DFT results

| formula | case | theory | remark | Rice-Wang change in the work of separation per antisite atom (negative if embrittling) (antisite atom on the TiN fracture surface) [eV] |
|---|---|---|---|---|
| Ti in place of Si at the coincidence-lattice heterointerface of C54 TiSi2(001) and N-terminated TiN(111) | one antisite atom in 1.38 nm², cells matched 7:19 at the surfaces, in-plane twist 4.2°, TiN strains -3.1% and -3.6%, abc setting ordered shortest to longest | RPBE | the same calculation in r2SCAN missed its lab check; an idealized interface, with no sites tried inside the TiN; the fracture surfaces are metastable; the host has moments that may be an artifact; the conductor would break within itself first | -1.46 |
| Cu substituting for Al at the coincidence interface of Al-terminated θ-CuAl2(001) with TiN(001) | one antisite atom per 0.72 nm², matched at 1:4 surface cells, rotated by 0°, TiN strained by 0.3% and 0.3% | DFT (PBEsol) | the same calculation in r2SCAN missed its lab check; an idealized interface, with no sites tried inside the TiN | 2.76 |